- appearance of Sr⁺ from gas-phase SrCl under electron impact (co-products: Cl + 2 e⁻): B2GP-PLYP-D3(BJ)//ωB97X-D3(BJ) (remark: not checked against measurements) 0 K thermochemical threshold energy 9.92 eV
- In-Ga-Zn oxide (amorphous, 1:1:2 metal atomic ratio), O atom (bonded to 1 In and 3 Zn; 2.99 Å from the defect) at interstitial H (charge -1; as H on metal; nearest metals Zn at 1.7 Å, Zn at 1.7 Å, Zn at 2.7 Å, In at 2.9 Å and Zn at 3.0 Å): HSE06 on r2SCAN geometries (remark: such values missed their lab check; a learned potential made the glass; usually not the lowest form at this charge) C_Q (e²qQ/h) of ¹⁷O 2.67 MHz
- InGaZnO4 with an amorphous structure, Ga atom (neighbours O at 1.83, 1.84 and 1.84 Å; H at 1.71 Å; nearest metal Ga at 3.06 Å; 1.71 Å from the defect) at an O vacancy holding two H (charge +2; as one H on metal and a hydroxyl; the missing O was bonded to 2 Ga and 1 Zn; nearest metals Ga at 1.8 Å, Ga at 1.9 Å, Zn at 2.5 Å, Zn at 3.9 Å and Ga at 3.9 Å): DFT (r2SCAN) (remark: not checked against measurements; a learned potential made the glass; without the cell's charged background, about 0.2 eV higher per unit of positive charge; with the core hole its sign may differ) initial-state gallium 1s core-electron binding energy minus its mean value in the film without defects 0.85 eV, initial-state Ga 1s core-level shift (CLS) from the same atom's binding energy in the pristine structure 0.74 eV
- reaction Hf(CH3)2(Cp)* → Hf(CH3)(Cp)* + CH3* on Si-terminated HfSi(210) (axes b < c < a): harmonic transition-state theory on r2SCAN+rVV10//rev-vdW-DF2 (remark: the same calculation in rev-vdW-DF2 missed its lab check on barriers) log10 k_fwd (s⁻¹) at 200 °C 3.7, log10 k_fwd (s⁻¹) at 300 °C 5.3, log10 k_fwd (s⁻¹) at 400 °C 6.4, base-10 logarithm of the per-site reverse rate constant in s⁻¹ at 300 °C and unit coverages 8.7
- amorphous SiO2 with 4.1 OH per nm², Mo(C6H6)2 adsorbed on a full inhibitor layer of (dimethylamino)trimethylsilane (bound by SiMe3(NMe2) + H* → SiC3H9* + C2H7N; 2.8 per nm²), 1.45 nm² cell: transition-state theory on optB88-vdW//r2SCAN+rVV10 (remark: not checked against measurements; a structure isn't fully relaxed; one patch of a glass that a learned potential made; the slab has a lower form; with estimated vibrations) activation energy of non-dissociative desorption at 250 °C (Arrhenius) 0.70 eV, log10[k_des,mol (s⁻¹)] at 150 °C 8.1, log10[k_des,mol (s⁻¹)] at 250 °C 9.7, log10[k_des,mol (s⁻¹)] at 350 °C 10.8
- gaseous Ta(OMe)2⁺, triplet, cation of: dimethoxotantalum: ωB97M-V//ωB97X-D3(BJ) (remark: the singlet is spin-contaminated, so the true gap may differ much; a ground state's spin is unsure) singlet–triplet electronic energy gap (E_S − E_T) -0.07 eV
- the 180° domain wall on (010) in polar orthorhombic (Pca21) HfO2, with the tetragonal pattern kept and the polar layers in register, at -1% biaxial strain across the polar axis: HSE06 on r2SCAN+rVV10 geometries (remark: not checked against measurements) calculated bandgap (of a single domain, on the supercell's k-mesh) 6.1 eV, calculated bandgap (with the walls, on the supercell's k-mesh) 6.0 eV, E_VBM − E_VBM(single domain) 0.14 eV, ΔE_c relative to a single domain 0.02 eV
- MoN (Pnma), H migration by the interstitial mechanism, no tunneling, in the fastest direction, along [010], under 1 bar of H2, as if the solution stayed dilute and no compound formed: r2SCAN + harmonic transition-state theory (remark: not checked against measurements; the defect's cell may have distorted, which slightly raises its energy) log10 permeability in atoms/(m·s) at 100 °C -15.1, log10 permeability in atoms/(m·s) at 400 °C 0.3, log10 permeability in atoms/(m·s) at 800 °C 7.4
- RhH(PF3)4(g) + 1/3 CH3CH2I(g) → Rh(s) + 4 PF3(g) + 1/6 I2(g) + 2/3 CH4(g): rev-vdW-DF2 (remark: this method missed its lab check, putting depositions too far uphill) ΔE_rxn (electronic) 1.48 eV, free energy of reaction, ΔG_r, at 200 °C and a partial pressure of 1 bar for each gas -1.28 eV, free energy of reaction, ΔG_r, at 300 °C and a partial pressure of 1 bar for each gas -1.81 eV, free energy of reaction, ΔG_r, at 400 °C and a partial pressure of 1 bar for each gas -2.32 eV
- the reaction CCCC* → 2 C2* on Al-terminated Al3Ti(110): rev-vdW-DF2 breaking C–C bond length in the transition state 2.07 angstrom, magnitude of the imaginary vibrational wavenumber at the saddle point, slab kept rigid 423 cm^-1, q_Bader(ads) at the TS -4.56 e, zero-point energy contribution to the forward activation barrier -0.05 eV
- WC (P-6m2), unsupported Ø 1.09 nm nanowire with [2-1-10] axial orientation, made, 26 atoms per repeat, as W13C13: PBEsol on rescaled r2SCAN geometries (remark: functionals differ widely on its moments; its moments gain little, and may vanish with more k-points) N(E_F) 0.449 states/(eV atom)
- β-Si3N4(0001) with NH2 and NH coverages of 6.0 and 6.0 nm⁻², band of the wag of CH2 bonded to C and N (mixed with the umbrella of CH3 bonded to C; 2 modes per cell) at the reacting site after the step N-H* + Hf(NEtMe)4 → N-Hf(NEtMe)3* + HNEtMe, 1.5 nm² cell: rev-vdW-DF2 (remark: such values missed their lab check in r2SCAN+rVV10; the product may have lower forms) harmonic vibrational frequency (intensity-weighted average) 1349 cm^-1